Computed values

HfO₂ (amorphous), reaction Hf-O + CH3OH → Hf-OCH3 + H-O of one molecule with one Hf-O bond, 2 typical bonds, averaged by r²SCAN on r²SCAN+rVV10 geometries (remark: barely checked against measurements; a learned potential made the glass; probably about 0.2 eV too low, to judge by coupled cluster on molecules; the search is unsure in glasses with a metal; many such bonds gave no path; the molecule may have easier ways to react; at some sites the attacked bond doesn't fully break; at some sites a higher saddle may lie on the way) => transition-state energy (relative to the free gas and the empty glass) 4.37 eV
clean Ru(0001) surface, reaction [C6H17N2Si]* + Ru(C6H6)(chd) → [C6H17N2Si]Ru(C6H6)* + chd (Ru(C6H6)(chd) = (benzene)(1,3-cyclohexadiene)ruthenium) at a full inhibitor layer of bis(dimethylamino)dimethylsilane (bound by SiMe2(NMe2)2 → SiC6H17N2* + ½ H2; 1.9 per nm²), 1.57 nm² periodic slab model by optB88-vdW//r²SCAN+rVV10 (remark: not checked against measurements; from a constrained structure, not a true saddle; the true top may be higher) => transition-state energy (relative to the separated reactants) 2.00 eV, activation barrier (from the adsorbed state) 2.90 eV
a-Al₂O₃ with an OH site density of 7.2 sites/nm², reaction OH* + PhPO3H2 → C6H6O3P* + H2O (PhPO3H2 = phenylphosphonic acid), 1.11 nm² periodic slab model by optB88-vdW//r²SCAN+rVV10 (remark: r2SCAN+rVV10 missed its lab check on barriers; one patch of a glass that a learned potential made; the slab has a lower form) => transition-state energy (relative to the separated reactants) -2.02 eV
clean W(110) surface, reaction Hf(NMe2)4 → Hf(NMe2)3* + NMe2* (Hf(NMe2)4 = tetrakis(dimethylamido)hafnium) at a full inhibitor layer of ethanethiol (bound by EtSH → C2H5S* + ½ H2; 6.1 per nm²), less one molecule per cell,, 1.48 nm² periodic slab model by rev-vdW-DF2//r²SCAN+rVV10 (remark: not checked against measurements; an unconfirmed saddle) => transition-state energy (relative to the separated reactants) 1.70 eV, activation barrier (from the adsorbed state) 2.17 eV, shift of the transition-state energy by the inhibitor (inhibited less uninhibited surface, each at its best site) 4.71 eV
amorphous Si4O5N2, reaction Si-O + NH3 → Si-NH2 + H-O of one molecule with one Si-O bond, lowest found in a search over such bonds by PBE0-D3(BJ) on r²SCAN+rVV10 geometries (remark: barely checked against measurements; a learned potential made the glass; probably about 0.2 eV too low, to judge by coupled cluster on molecules) => transition-state energy (relative to the free gas and the empty glass) 0.15 eV
AlN (amorphous), reaction Al-N + NH3 → Al-NH2 + H-N of one molecule with one Al-N bond, at one representative 1.9 Å Al–N bond, attacked Al coordinated by 4 N, leaving N by 4 Al at 112°, 116° and 121° to that bond by rev-vdW-DF2 on r²SCAN+rVV10 geometries (remark: barely checked against measurements; a learned potential made the glass; other bonds change too; probably about 0.2 eV too low, to judge by coupled cluster on molecules; the search is unsure in glasses with a metal; the attacked bond doesn't fully break) => transition-state energy (relative to the free gas and the empty glass) 4.16 eV
BPSG with an atomic ratio B:P:Si = 3:2:14 (modeled as Si₂₈B₆P₄O₇₅), reaction P-O + NH3 → P-NH2 + H-O of one molecule with one P-O bond, single typical site, bond length 1.58 Å, target P coordination: 4 O, leaving O coordination: 1 B and 1 P, angle to the bond at O: 140° by r²SCAN+rVV10 (remark: barely checked against measurements; the glass is a bond-switching model; other bonds change too; probably about 0.2 eV too low, to judge by coupled cluster on molecules) => transition-state energy (relative to the free gas and the empty glass) 1.64 eV
Ga₂O₃ (amorphous), reaction Ga-O + H2O → Ga-OH + H-O of one molecule with one Ga-O bond, 3 typical bonds, averaged by r²SCAN+rVV10 (remark: barely checked against measurements; a learned potential made the glass; probably about 0.2 eV too low, to judge by coupled cluster on molecules; the search is unsure in glasses with a metal; many such bonds gave no path; at some sites the attacked bond doesn't fully break) => transition-state energy (relative to the free gas and the empty glass) 1.29 eV
clean TiN(100), reaction [C5H7O2]* + Ru(PhEt)(Et-chd) → [C5H7O2]Ru(PhEt)* + Et-chd (Ru(PhEt)(Et-chd) = (1-ethyl-1,4-cyclohexadiene)(ethylbenzene)ruthenium) at a full inhibitor layer of acetylacetone (enol) (bound by Hacac → C5H7O2* + ½ H2; 3.4 per nm²), less one molecule per cell,, 1.78 nm² periodic slab model by rev-vdW-DF2//r²SCAN+rVV10 (remark: not checked against measurements; a higher saddle may lie on the way; from a constrained structure, not a true saddle) => transition-state energy (relative to the separated reactants) 1.86 eV
a-SiO₂ with an OH site density of 4.1 sites/nm², reaction O-H* + MoO2Cl2 → O-MoO2Cl* + HCl at a full inhibitor layer of acetylacetone (enol) (bound by Hacac → C5H7O2* + H*; 0.7 per nm²), 1.45 nm² periodic slab model by optB88-vdW//r²SCAN+rVV10 (remark: not checked against measurements; one patch of a glass that a learned potential made; the slab has a lower form) => transition-state energy (relative to the separated reactants) -0.33 eV, activation barrier (from the adsorbed state) 0.73 eV, reaction energy (from the separated reactants to the adsorbed products) -0.84 eV, reaction energy (from the separated reactants to the separated products) -0.26 eV
amorphous Si₃N₄ with 4.3 NH₂ and 4.3 NH per 100 Å² of surface, reaction N-H* + MoO2Cl2 → N-MoO2Cl* + HCl at a full inhibitor layer of hexafluoroacetylacetone (enol) (bound by Hhfac + NH2* → C5HO2F6* + NH3; 1.7 per nm²), less one molecule per cell,, 1.16 nm² periodic slab model by HSE06-D3(BJ)//r²SCAN+rVV10 (remark: not checked against measurements; from a constrained structure, not a true saddle; its edge-sharing tetrahedra may be unusually reactive; one patch of a glass that a learned potential made; the slab has a lower form) => transition-state energy (relative to the separated reactants) -0.35 eV, activation barrier (from the adsorbed state) 1.02 eV
amorphous SiCN:H dielectric whose H atomic fraction is 39% (represented by Si₃₆N₂₂C₂₈H₅₄), reaction Si-H + CH3OH → Si-OCH3 + H2 of one molecule with one Si-H bond, for a single site chosen for its low-energy transition state, bond length 1.5 Å, the Si under attack bound to 2 H, 1 N and 1 C and the departing H to 1 Si by PBE0-D3(BJ) on r²SCAN+rVV10 geometries (remark: barely checked against measurements; the glass is a bond-switching model; probably about 0.2 eV too low, to judge by coupled cluster on molecules) => transition-state energy (relative to the free gas and the empty glass) 0.97 eV, activation barrier (from the molecule's lowest state beside the bond) 1.54 eV
amorphous Hf2Si2O5N2, reaction Si-N + H2O → Si-OH + H-N of one molecule with one Si-N bond, lowest found in a search over such bonds by PBE0-D3(BJ) on r²SCAN+rVV10 geometries (remark: barely checked against measurements; a learned potential made the glass; probably about 0.2 eV too low, to judge by coupled cluster on molecules; the search is unsure in glasses with a metal) => transition-state energy (relative to the free gas and the empty glass) -0.20 eV
fluorosilicate glass (SiOF) with 7% F (modelled as Si36F8O68), reaction Si-O + NH3 → Si-NH2 + H-O of one molecule with one Si-O bond, lowest found in a search over such bonds by r²SCAN+rVV10 (remark: barely checked against measurements; the glass is a bond-switching model; probably about 0.2 eV too low, to judge by coupled cluster on molecules) => transition-state energy (relative to the free gas and the empty glass) 0.39 eV
amorphous Y2Si2O7, reaction Y-O + H2O → Y-OH + H-O of one molecule with one Y-O bond, at one 2.26 Å bond picked for a low product, with the attacked Y bonded to 8 O, and the leaving O to 1 Si and 2 Y at angles of 98° and 141° to the bond by r²SCAN+rVV10 (remark: barely checked against measurements; a learned potential made the glass; other bonds change too; probably about 0.2 eV too low, to judge by coupled cluster on molecules; the search is unsure in glasses with a metal; the attacked bond doesn't fully break; a higher saddle may lie on the way) => transition-state energy (relative to the free gas and the empty glass) -0.94 eV, activation barrier (from the molecule's lowest state beside the bond) 0.79 eV
MgAl₂O₄ (amorphous), reaction Mg-O + H2O → Mg-OH + H-O of one molecule with one Mg-O bond, at one 2.14 Å bond picked for a low product, with the attacked Mg bonded to 5 O, and the leaving O to 2 Al and 2 Mg at angles of 106°, 116° and 130° to the bond by rev-vdW-DF2 on r²SCAN+rVV10 geometries (remark: barely checked against measurements; a learned potential made the glass; other bonds change too; probably about 0.2 eV too low, to judge by coupled cluster on molecules; the search is unsure in glasses with a metal; includes a lasting rearrangement of the glass) => transition-state energy (relative to the free gas and the empty glass) 0.05 eV
borosilicate glass with four B to 15 Si (modelled as Si30B8O72), reaction B-O + HF → B-F + H-O of one molecule with one B-O bond, at one 1.36 Å bond picked as typical, with the attacked B bonded to 3 O, and the leaving O to 1 B and 1 Si at an angle of 125° to the bond by r²SCAN on r²SCAN+rVV10 geometries (remark: barely checked against measurements; the glass is a bond-switching model; probably about 0.2 eV too low, to judge by coupled cluster on molecules; the attacked bond doesn't fully break) => transition-state energy (relative to the free gas and the empty glass) 0.77 eV, activation barrier (from the molecule's lowest state beside the bond) 1.09 eV
a-Ta₂O₅ with an OH site density of 4.7 sites/nm², reaction O-[C4H12NSi]* + HfCl4 → O-HfCl3* + [C4H12NSi]Cl at a full inhibitor layer of bis(dimethylamino)dimethylsilane (bound by SiMe2(NMe2)2 + H* → SiC4H12N* + C2H7N; 3.1 per nm²), less one molecule per cell,, 1.27 nm² periodic slab model by HSE06-D3(BJ)//r²SCAN+rVV10 (remark: not checked against measurements; one patch of a glass that a learned potential made; the slab has a lower form) => transition-state energy (relative to the separated reactants) 0.69 eV, reaction energy (from the separated reactants to the adsorbed products) -0.69 eV
clean Mo(110) surface, reaction [C4H9S]* + Mo(cht)(CO)3 → [C4H9S]Mo(cht)(CO)2* + CO (Mo(cht)(CO)3 = tricarbonyl(cycloheptatriene)molybdenum) at a full inhibitor layer of butanethiol (bound by BuSH → C4H9S* + ½ H2; 5.9 per nm²), 1.54 nm² periodic slab model by rev-vdW-DF2//r²SCAN+rVV10 (remark: not checked against measurements; a higher saddle may lie on the way; a spectator ligand has slipped on or left its metal; from a constrained structure, not a true saddle; the products lie above the transition state) => transition-state energy (relative to the separated reactants) 2.23 eV
Ru(0001) surface covered by disordered RuO₂ with 3.8 OH/nm² (Ru native-oxide model), reaction Ru(tmm)(CO)3 → Ru(tmm)(CO)2* + CO (Ru(tmm)(CO)3 = tricarbonyl(trimethylenemethane)ruthenium) at a full inhibitor layer of (dimethylamino)trimethylsilane (bound by SiMe3(NMe2) + H* → SiC3H9* + C2H7N; 2.5 per nm²), 1.57 nm² periodic slab model by rev-vdW-DF2//r²SCAN+rVV10 (remark: not checked against measurements; a surface atom is drawn up, over an unknown barrier; from a constrained structure, not a true saddle; its electronic state is in doubt; one patch of a glass that a learned potential made; the true top may be higher) => transition-state energy (relative to the separated reactants) 1.87 eV, activation barrier (from the adsorbed state) 2.30 eV, shift of the transition-state energy by the inhibitor (inhibited less uninhibited surface, each at its best site) 1.28 eV
amorphous SiOCN with 11% H (modelled as Si40O40N18C10H14), reaction Si-N + H2 → Si-H + H-N of one molecule with one Si-N bond, mean over 3 typical bonds by r²SCAN+rVV10 (remark: barely checked against measurements; the glass is a bond-switching model; probably about 0.2 eV too low, to judge by coupled cluster on molecules; at some sites the attacked bond doesn't fully break; at some sites a higher saddle may lie on the way) => transition-state energy (relative to the free gas and the empty glass) 2.62 eV, activation barrier (from the molecule's lowest state beside the bond) 1.72 eV
Si₅₂N₅₆H₁₆ model of Si-rich a-SiN:H with 13% hydrogen content, reaction Si-N + H2O → Si-OH + H-N of one molecule with one Si-N bond, at one 1.75 Å bond picked for a low transition state, with the attacked Si bonded to 3 N and 1 Si, and the leaving N to 1 H and 2 Si at angles of 109° and 123° to the bond by PBE0-D3(BJ) on r²SCAN+rVV10 geometries (remark: barely checked against measurements; the glass is a bond-switching model; probably about 0.2 eV too low, to judge by coupled cluster on molecules; the attacked bond doesn't fully break) => transition-state energy (relative to the free gas and the empty glass) 0.06 eV, activation barrier (from the molecule's lowest state beside the bond) 0.58 eV
Cu₂O(100) with 5.6 bridging OH per 100 Å² (model for the native oxide on copper), reaction [C4H9S]* + Ru(EtCp)2 → EtCp* + [C4H9S]Ru(EtCp) (Ru(EtCp)2 = bis(ethylcyclopentadienyl)ruthenium) at a full inhibitor layer of butanethiol (bound by BuSH + OH* → C4H9S* + H2O; 5.6 per nm²), less one molecule per cell,, 1.43 nm² periodic slab model by optB88-vdW//r²SCAN+rVV10 (remark: not checked against measurements; a structure isn't fully relaxed; a surface atom is drawn up, over an unknown barrier; from a constrained structure, not a true saddle) => transition-state energy (relative to the separated reactants) 4.19 eV, activation barrier (from the adsorbed state) 5.14 eV
amorphous MoO3 with 4.1 OH per nm² (a model of molybdenum's native oxide), reaction Hacac → acac* + H* (by O-H scission; Hacac = acetylacetone (enol)), 1.46 nm² cell by optB88-vdW//r²SCAN+rVV10 (remark: r2SCAN+rVV10 missed its lab check on barriers; one patch of a glass that a learned potential made) => transition-state energy (relative to the separated reactants) -0.67 eV